DFT results

Formula; Symmetry; Case; Method; Remark; Result
Ni2GeO4; Fd-3m; Ta substituting for Ge, 1 in 4; rMS-RPBEl; doubtful: it includes the strain energy of another functional's geometry; energy of substitution -2.02 eV
calcium nickel antimonide (CaNi4Sb2); P4_2/mnm; (100) face, film thickness 3.8 Å; r²SCAN; -; work function 4.52 eV
yttrium tin arsenide (Y10Sn3As3); P-62m; neutral vacant Sn site, 32-site supercell, all Δμ = 0 relative to the elemental phases; PET-MAD-S 1.6 (machine-learned potential); -; defect formation enthalpy ΔH_f 3.01 eV
silicon carbide; P3m1; substitutional Ni on the Si site (site 5 of 5), 1 in every 35 substituted; r2SCAN+rVV10; -; energy of substitution 4.43 eV
intermetallic Co3Pt2Al(101) slab; P4/mmm; film thickness 10.4 Å; r²SCAN; -; "average DOS within approximately ±0.2 eV of the Fermi level 0.679 states/eV per atom; spin polarization near E_F -48.39 %; maximum site-projected spin moment 2.265 μ_B"
intermetallic NiCu2Sn4(010) slab; C2/m; film thickness 8.2 Å; r²SCAN; -; E_surf 0.85 J/m2
ordered GaAs0.75Sb0.25; Cm; substitutional Te on the Sb site (site 2 of 2), 1 in every 6 substituted; r2SCAN+D3(BJ)-ATM; doubtful; energy of substitution 0.38 eV
ordered Mg0.5Cd0.25Zn0.25O; P4/mmm; neutral vacant Mg site (site 2 of 2), 32-site supercell, all Δμ = 0 relative to the elemental phases; MS0; doubtful: it includes the strain energy of another functional's geometry; defect formation enthalpy ΔH_f 6.87 eV
intermetallic Ru3Co3Rh2; Pmm2; -; r²SCAN; -; "average DOS within approximately ±0.4 eV of the Fermi level 1.052 states/eV per atom; spin polarization near E_F -7.46 %; maximum site-projected spin moment 1.997 μ_B; Ru3Rh5–Ru3Co5 mixing energy (Pmm2 endmembers as reference) 11.79 meV/atom"
intermetallic Co2Ni4Cu3Pt; C2; -; r²SCAN; -; "average DOS within approximately ±0.4 eV of the Fermi level 0.889 states/eV per atom; spin polarization near E_F -60.28 %; maximum site-projected spin moment 2.004 μ_B; CoNi2Cu2–CoNi2Pt2 mixing energy (Imm2 endmembers as reference) -7.070 meV/atom"
intermetallic Sc3Cu2; P4/mmm; -; HSE06; doubtful: it includes the strain energy of another functional's geometry; formation energy -0.20 eV atom⁻¹
CrAlSe3; P21/m; sheet, 1 layer; rVV10; -; effective mass of electrons 0.84 mₑ
RuSbP; Pmn2_1; -; HSEsol; -; effective mass of electrons 0.60 mₑ
double perovskite AuAgCs2Cl6(100) slab; I4/mmm; film thickness 7.2 Å; PBEsol; -; E_surf 0.14 J/m2
wolframite-type scandium tantalate; P2/c; substitutional H on the O site (next to 2 Sc and 1 Ta), 1 in every 16 substituted; CAM-B3LYP; doubtful; calculated width of the largest electronic gap close to E_F 4.820 eV
calcium stannate; Pnma; substitutional Fe on the Sn site, 1 in every 8 substituted; r²SCAN; -; "unit-cell parameter a 5.671 Å; b-axis lattice constant 7.822 Å; c-axis length 5.493 Å; mean distance between the dopant and its 6 nearest neighbours 1.966 Å; ΔV/V (per-atom volumes) -1.517 %"
zirconium rhodium arsenide (ZrRhAs); Pnma; (010) face, film thickness 3.9 Å; PBEsol; -; E_surf 1.96 J/m2
InTa4C2P; P-6m2; neutral vacant Ta site (site 2 of 2), cell size N_atoms = 32; PBEsol; -; average DOS within approximately ±0.4 eV of the Fermi level 0.341 states/eV per atom
intermetallic LaYOs4; F-43m; substitutional Zr on the Y site, 1 in every 4 substituted; BLYP; doubtful: it includes the strain energy of another functional's geometry; energy of substitution 0.32 eV
zinc zirconium germanide (Zn2ZrGe2); Cmcm; -; PBEsol; -; average DOS within approximately ±0.2 eV of the Fermi level 0.296 states/eV per atom
Ta2W2O11; R-3m; sheet, 1 layer; rVV10; -; calculated smallest direct gap 2.950 eV
NaHf2VF11; C2/m; O substituting for F (site 1 of 5), 1 in 22; PBEsol; -; energy of substitution 0.24 eV
Zr2RuGa3; P63/mmc; neutral Zr vacancy, 36-atom cell; HSE06; -; average DOS within approximately ±0.4 eV of the Fermi level 0.412 states/eV per atom
W2TiMoSe8; Pmm2; neutral W interstitial, 24-atom cell, from the pure elements; r2SCAN+rVV10; doubtful: the cells may differ in a second way, such as a distortion that only some of them made, so their differences needn't come from the stated change; defect formation enthalpy ΔH_f 2.54 eV
Cd3ZnS2Se2; Amm2; (010) surface, 15.8 Å film; LDA; -; electron affinity (EA) 4.22 eV
calcium yttrium indium nitride (CaY2InN); P4/mmm; -; r2SCAN+SOC; -; average DOS within approximately ±0.4 eV of the Fermi level 0.220 states/eV per atom
La3AuS6; P-1; -; HSE06; -; "unit-cell parameter a 4.564 Å; b-axis lattice constant 6.849 Å; c-axis length 8.544 Å; density ρ 5.158 g/cm^3; mean distance to the closest neighbouring atom 2.599 Å; shortest interatomic distance d_min 2.354 Å"
magnesium cadmium selenide (MgCd2Se3); P-3m1; (11-20) face, film thickness 7.9 Å; HSE06; -; "mean distance to the closest neighbouring atom 2.609 Å; film thickness (nucleus to nucleus) 6.354 Å; shortest interatomic distance d_min 2.535 Å"
RhPtPd6; P4/mmm; neutral Rh vacancy, 32-atom cell; r²SCAN; -; average DOS within approximately ±0.4 eV of the Fermi level 1.631 states/eV per atom
ZnPd7Sb2As2; I4/mmm; -; SevenNet-0 (machine-learned potential); -; formation energy -0.37 eV atom⁻¹
cobalt gallium germanide (Co4Ga3Ge); P4/mmm; (110) face, film thickness 8.0 Å; HSE12; -; "average DOS within approximately ±0.2 eV of the Fermi level 0.155 states/eV per atom; spin polarization near E_F 32.50 %; maximum site-projected spin moment 1.866 μ_B"
Pt2Au13; P-1; -; PBEsol; -; average DOS within approximately ±0.4 eV of the Fermi level 0.318 states/eV per atom